Calculated properties

Task: estimate the r2SCAN result for Ti5VIr2 [P-4m2, tetragonal].
Answer: shortest Ti–V bond length 2.45 Å, NN Ti–Ti separation 2.49 Å and shortest Ti–Ir bond length 2.74 Å

Q: What does r2SCAN give for Ca2InSn2 [P4/mbm, tetragonal]?
A: The NN Sn–Sn separation is 2.89 Å, the shortest In–Sn bond length is 3.03 Å and the shortest Ca–Sn bond length is 3.22 Å.

Q: What does r²SCAN+rVV10 give for SrAl2Cl8 [I41/acd, tetragonal]?
A: The shortest Al–Cl bond length is 2.14 Å and the shortest Sr–Cl bond length is 3.00 Å.

Q: What does r2SCAN give for V12CrSi3 [Pmmm]?
A: The NN V–V separation is 2.27 Å, the shortest V–Cr bond length is 2.60 Å and the shortest V–Si bond length is 2.61 Å.